| Formula | Functional | Remark | Bond dissociation energy D_0 [eV] |
|---|---|---|---|
| cleavage of the MoF4(OH)–F bond in gas-phase MoF5(OH) | r2SCAN-D4//ωB97X-D3(BJ) | not checked against measurements | 3.93 |